[SevenNet-l3i5 (machine-learned potential)] LiNa₂CuSe₂ (lithium sodium copper selenide) (P6̄m2), (0001)-plane biaxial strain: +0.5% (remark: without LO-TO splitting): highest phonon wavenumber at q = 0 (without LO–TO splitting) = 416 cm⁻¹
[rev-vdW-DF2] ZrMoSe₄ (zirconium molybdenum selenide) (P2/m): calculated density = 6.332 g/cm³, average nearest-neighbor distance ⟨d_NN⟩ = 2.600 Å, unit-cell edge length a = 6.084 Å, b-axis lattice constant = 3.516 Å, length of lattice vector c = 6.167 Å, angle β between the conventional lattice vectors a and c = 90.06 °
[SevenNet-l3i5+D3(BJ) (machine-learned potential)] MoWS₂Se₂ (Pm), (001)-plane biaxial strain: -1.5% (remark: without LO-TO splitting): highest phonon wavenumber at q = 0 (without LO–TO splitting) = 416 cm⁻¹
[LDA] CuAlI3Br (Cm): volume per atom = 28 A^3/atom
[PBEsol] titanium(IV) oxide (P3₂21): enthalpy of formation = -3.0 eV per atom; vs lab value: TiO2 (phase not stated): formation enthalpy -939.7 kJ/mol (298.15 K)
[r2SCAN] CdZnSe₂ (cadmium zinc selenide) (P3m1), 4 GPa (remark: without LO-TO splitting): highest phonon wavenumber at q = 0 (without LO–TO splitting) = 230 cm⁻¹
[LDA] Hf2TiO6 (P-3m1): reciprocal of the direction-averaged inverse hole effective mass = 0.704 m_0
[PET-OMat-S (machine-learned potential)] Ni₃IrGe₂Si₂ (Pm): bulk modulus B = 158 GPa